Computed values

Q: What does GGA-PBEsol give for ordered PbGe0.25Sn0.75 (space group Cmm2, no. 35) (ε_[001] = +1.2%, uniaxial) (remark: without LO-TO splitting)?
A: The maximum zone-center phonon frequency (no LO-TO splitting) is 187 cm⁻¹.

Q: What does PET-OMAD-S (machine-learned potential) give for PtScP (space group P-6m2, no. 187) (remark: without LO-TO splitting)?
A: The maximum zone-center phonon frequency (no LO-TO splitting) is 359 cm⁻¹.

Task: estimate the r²SCAN result for ordered Hf1.5Ti0.5Rh (space group P4mm, no. 99) (remark: without LO-TO splitting).
Answer: maximum zone-center phonon frequency (no LO-TO splitting) 264 cm⁻¹

Task: estimate the PET-MAD-S 1.6+D3(BJ) (machine-learned potential) result for stannite SnHgCu2Se4 (space group I-42m, no. 121) (remark: without LO-TO splitting).
Answer: maximum zone-center phonon frequency (no LO-TO splitting) 226 cm⁻¹

Q: What does HSE06+D3 give for bcc SF6 (space group Im-3m) (remark: without LO-TO splitting)?
A: The maximum zone-center phonon frequency (no LO-TO splitting) is 900 cm⁻¹.

Q: What does r²SCAN give for OsCsF6 (space group R-3m, no. 166) (under +1.2% shear between [1-100] and [11-20]) (remark: without LO-TO splitting)?
A: The maximum zone-center phonon frequency (no LO-TO splitting) is 677 cm⁻¹.

Task: estimate the HSE12s+SOC result for PbPdF6 (space group R-3, no. 148) (remark: doubtful: it relaxed to a cell whose proportions differ from the given one's by over 8%; without LO-TO splitting).
Answer: maximum zone-center phonon frequency (no LO-TO splitting) 593 cm⁻¹

Q: What does PET-OMAD-S+D3(BJ) (machine-learned potential) give for SeO2 (space group Pmc21) (+1% uniaxial strain along [010]) (remark: without LO-TO splitting)?
A: The maximum zone-center phonon frequency (no LO-TO splitting) is 888 cm⁻¹.

Task: estimate the HSE result for ordered Ga0.5Al0.5As (space group R3m, no. 160) (remark: without LO-TO splitting).
Answer: maximum zone-center phonon frequency (no LO-TO splitting) 380 cm⁻¹

Q: What does SevenNet-l3i5+D3(BJ) (machine-learned potential) give for OsCs2O2Br4 (space group C2/m, no. 12) (remark: without LO-TO splitting)?
A: The maximum zone-center phonon frequency (no LO-TO splitting) is 940 cm⁻¹.

Task: estimate the GGA-PBEsol result for Rh (space group P63/mmc) (remark: without LO-TO splitting).
Answer: maximum zone-center phonon frequency (no LO-TO splitting) 254 cm⁻¹

Task: estimate the PET-OMAD-S (machine-learned potential) result for Al4Pt2Ru (space group R-3m, no. 166) (ε_[0001] = -1%, uniaxial) (remark: without LO-TO splitting).
Answer: maximum zone-center phonon frequency (no LO-TO splitting) 363 cm⁻¹